Calculated properties

At the r2SCAN+rVV10//rev-vdW-DF2 level, splitting of Ti(NH₂)F₂* into TiF₂* + NH₂* on the mixed nitrogen/titanium-terminated TiN(100) surface (remark: the same calculation in rev-vdW-DF2 missed its lab check) shows an activation barrier from the adsorbed reactant of 1.40 eV. According to rev-vdW-DF2, adsorbed acetylacetonate decomposing to CH₃CCHC(CH₃)O* + O* on an Al/Ir-terminated IrAl(110) slab (acac: acetylacetonate) (remark: this method missed its lab check) has an activation barrier from the adsorbed reactant of 0.33 eV. At the RPBE//rev-vdW-DF2 level, the reaction Al(CH3CH(CH2)CH3)2(CH3)* → Al(CH3CH(CH2)CH3)(CH3)* + CH3CH(CH2)CH3* on Al-terminated Al3Ti(110) (remark: the reactant is unbound in this method, so this means little) shows an activation barrier from the adsorbed reactant of 0.35 eV. At the RPBE//rev-vdW-DF2 level, the splitting of SiH₃SiH₂* into SiH₃* and SiH₂* on the scandium/silicon-terminated (010) face of ScSi (c the shortest axis, b the longest) shows an activation barrier from the adsorbed reactant of 0.84 eV. According to optB88-vdW//rev-vdW-DF2, the reaction Al(Me-amd)(CH3)2* → Al(CH3)2* + Me-amd* on Cu(111) (Me-amd: N,N'-dimethylacetamidinate) (remark: the same calculation in rev-vdW-DF2 missed its lab check; the top lies below the separated reactants or products) has an activation barrier from the adsorbed reactant of 0.52 eV and an energy of the transition state relative to the gas-phase reactant of -0.54 eV. At the RPBE//rev-vdW-DF2 level, CH₃C(CH)N* → CH₃C(C)N* + H* on Mo(321) shows an activation barrier from the adsorbed reactant of 0.72 eV. According to RPBE//rev-vdW-DF2, the decomposition of surface-bound CH₂NH to surface-bound CH₂ and NH on silicon-terminated C54-TiSi₂(111) has an activation barrier from the adsorbed reactant of 1.25 eV and an energy of the transition state relative to the gas-phase reactant of 0.27 eV. According to optB88-vdW//rev-vdW-DF2, the reaction cyclo[CH2CH2CH2CHCH]* → cyclo[CH2CH2CHCHCH]* + H* on W(110) (remark: the same calculation in rev-vdW-DF2 missed its lab check) has an activation barrier from the adsorbed reactant of 0.46 eV and an energy of the transition state relative to the gas-phase reactant of -1.33 eV. At the r2SCAN+rVV10//rev-vdW-DF2 level, the reaction Pt(CH3)3(Cp)* → Pt(CH3)3* + (Cp)* on Si-terminated PtSi(011) (axes b < a < c) (remark: the same calculation in rev-vdW-DF2 missed its lab check; the path may rise further; only an estimate, as no saddle converged) shows an activation barrier from the adsorbed reactant of 0.73 eV and an energy of the transition state relative to the gas-phase reactant of -0.33 eV. At the RPBE//rev-vdW-DF2 level, the reaction Rh(EtCp)(cod)* → Rh(EtCp)* + cod* on Rh(111) (cod: 1,5-cyclooctadiene) (remark: DFT didn't follow the whole path; the reactant is unbound in this method, so this means little) shows an activation barrier from the adsorbed reactant of 1.86 eV. At the rev-vdW-DF2 level, the reaction AlCl* → Al* + Cl* on Al-terminated RuAl(100) (remark: this method missed its lab check) shows an activation barrier from the adsorbed reactant of 0.23 eV and an energy of the transition state relative to the gas-phase reactant of -1.23 eV. At the optB88-vdW//rev-vdW-DF2 level, the elementary step *Al(N(CH₃)₂)2Br → *Al(N(CH₃)₂)Br + *N(CH₃)₂ over the Al–Sc-terminated Al₃Sc (111) facet (remark: the same calculation in rev-vdW-DF2 missed its lab check) shows an activation barrier from the adsorbed reactant of 0.69 eV and an energy of the transition state relative to the gas-phase reactant of -1.56 eV.